Y2ScZr3N6 [C2/m], (010) surface, 4.9 Å film by r2SCAN -> mean distance to the nearest neighbour 2.230 Å, distance between the film's outermost nuclei 3.349 Å, shortest distance between two atoms 2.192 Å
SnGe2 [Imma] by optB88-vdW (remark: doubtful: it includes the strain energy of another functional's geometry) -> energy of formation 0.1 eV/atom
V2Sr2BaO8 [R3m, No. 160] by WC -> calculated band gap 3.7 eV
Ca2PtAu [P4/mmm], (110) surface, 12.4 Å film by MACE-MPA-0 (machine-learned potential) -> surface energy 0.6 J/m2
Ba2Au5Ga, (100) film, about 10 Å thick (on the ordered crystal's own axes) by HSE06 (remark: doubtful: this k-mesh is coarse for a metal) -> work function 3.7 eV
Al6ZnAg3 [P-3m1, No. 164] by PBEsol -> volume 16 Å³/atom
Ir3Ti2Ca [P4/mmm, No. 123] by HISS (remark: doubtful) -> density of states within about 0.4 eV of the Fermi level 0.353 states/eV per atom
W2B3(100) [Imm2, No. 44], 4.5 Å thick film by PBEsol -> density of states within about 0.2 eV of the Fermi level 0.440 states/eV per atom
Li2HfCl6, Se substituting for Cl in a sheet, 1 in 24 by HSE12s -> ionization energy 7.4 eV
V3Zr2Hf3N8 [R3m, No. 160], O-on-N substitution (site 5 of 8), 4.17% O-doped by PBEsol (remark: doubtful) -> lattice constant a 3.118 Å, lattice constant c 59.77 Å, mean distance from the doped site to its 6 nearest neighbours 2.333 Å, change in volume per atom 0.414 %
Te2Se [R3m, No. 160], two-dimensional (2D) nanosheet, layer number N = 1 by r2SCAN+D3(BJ) -> hole mass (harmonic mean over directions) 0.619 m_e
inverse Heusler CoFe2Ge(110), 8.0 Å thick film by r2SCAN+rVV10 -> density of states within about 0.2 eV of the Fermi level 0.667 states/eV per atom, spin polarisation near the Fermi level -43.68 %, largest spin moment on one atom 3.014 μB
CuGd, (110) thin film, ca. 12 Å thick, outermost copper exchanged for silver by PBEsol -> density of states within about 0.2 eV of the Fermi level 1.147 states/eV per atom, spin polarisation near the Fermi level -11.83 %, largest spin moment on one atom 7.027 μB
NiGe (nickel germanide) [P4/nmm, No. 129] by PBEsol -> calculated band gap 0.0 eV
ordered Fe3Ge0.5Si0.5 [P4/mmm, No. 123], neutral Fe vacancy (next to 8 Fe, 2 Ge and 2 Si), calculated in a cell of 32 atoms by r2SCAN -> mean outward shift of the defect site's first shell of neighbours -0.030 Å, largest shift of a host atom 0.059 Å
HgCdMgTe3(010) [Cm, No. 8], 4.6 Å thick film by SCAN+rVV10 -> electron affinity 3.5 eV